Calculated properties

[DFT-HSE06] 4H-SiC (P63mc), S on C's site next to interstitial C, 4H polytype, charge +1, spin 1/2, on the hexagonal site of C, about C1 symmetry, nucleus: C with 1 C at 1.42 Å and 2 Si at 1.73 to 1.97 Å, part of the defect and with the most spin: principal ¹³C hyperfine value (smallest in size) = -8.55 MHz, principal ¹³C hyperfine value (middle in size) = -10.3 MHz, principal ¹³C hyperfine value (largest in size) = 134 MHz, core-polarization part of the isotropic ¹³C hyperfine coupling = -55.2 MHz